Calculations on GeSe2 (Fdd2) with PET-MAD-S 1.6+D3(BJ) (machine-learned potential) yield a volume of 26.9 Å3/atom.
With AM05, we obtain for antimony replacing germanium (Sb_Ge) in PdCo3GeSi3 (R3) (site fraction 1/4) (remark: doubtful: it includes the strain energy of another functional's geometry) a substitution energy E_sub of 1.52 eV.